Calculated properties

According to GGA-PBE, a (101) surface slab of Al2Cu (about 8 Å thick, with Rh for the outermost Cu) has a D(E) averaged from about 0.2 eV below to about 0.2 eV above E_F of 0.444 states/eV per atom.
At the LDA level, the (11-20) Ge2SiC surface [R3m] (7.1 Å film) shows a surface energy σ of 1.0 J/m^2.
At the GGA-PBE level, a neutral missing selenium atom (next to 3 Cd and 1 Mg) in MgCdSe2 [R3m] (28-atom cell, from the pure elements) shows a defect formation enthalpy ΔH_f of 2.8 eV.
At the SevenNet-0 (machine-learned potential) level, MgZnGe2O6 [Cm] shows an atomic volume of 11 Å³ per atom.
At the GGA-PBE level, GeSiO4 [Pmmm] (remark: doubtful: it includes the strain energy of another functional's geometry) shows an enthalpy of formation of -2.0 eV/atom.
According to GGA-PBE, the (100) GaAl2As3 surface [I-4m2] (8.1 Å film) has an avg. NN distance r_NN of 2.466 Å, a height difference between the highest and lowest nuclei in the film of 6.606 Å and a minimum nearest-neighbour distance of 2.448 Å.
At the r²SCAN level, a neutral missing yttrium atom in YCoGa5 [P4/mmm] (28-atom cell, from the pure elements) (remark: doubtful: it includes the strain energy of another functional's geometry) shows a defect formation enthalpy ΔH_f of 3.3 eV.
According to LDA, the (11-20) surface of TlYS2 [R-3m] (4.0 Å film) (remark: doubtful: it includes the strain energy of another functional's geometry) has a surface energy σ of 0.6 J/m^2.
According to SCAN, substitutional palladium on the cobalt site in Heusler TiCo2Sn [Fm-3m] (1 in 16) (remark: doubtful: it includes the strain energy of another functional's geometry) has an energy of substitution of -0.3 eV.
According to HSE06@PBE, the (11-20) MgHgTe2 surface [R3m] (9.2 Å film) has a calculated minimum vertical band gap of 1.970 eV.
According to r2SCAN+D3(BJ), In substituting for Sn in alpha-SnO [P4/nmm] (1 in 16) has an energy of substitution of 0.1 eV.
According to revPBE, substitutional iodine on the selenium site (next to 3 Bi) in a sheet of Bi3SbSe3Te3 (1 in 6) (remark: doubtful) has a net spin magnetization integrated over the cell of 0.333 μ_B and a largest atomic spin magnetic moment of 0.036 μ_B.
According to LDA, substitutional aluminum on the germanium site in Y2Ti2GeSi [P4mm] (1 in 4) has an energy of substitution of 1.8 eV.
At the GGA-PBE level, neutral antimony on the arsenic site in BAlAsSb [Pmm2] (32-atom cell, from the pure elements) (remark: doubtful: it includes the strain energy of another functional's geometry) shows a defect formation enthalpy ΔH_f of 0.7 eV.
At the r²SCAN level, the (11-20) surface of AgInTe2 [R-3m] (8.4 Å film) shows a D(E) averaged from about 0.2 eV below to about 0.2 eV above E_F of 0.243 states/eV per atom.
According to GGA-PBE, WMoN2 [Pmm2] has a D(E) averaged from about 0.4 eV below to about 0.4 eV above E_F of 0.536 states/eV per atom, a G_Hill of 131.0 GPa and a VRH Young's modulus of 350.0 GPa.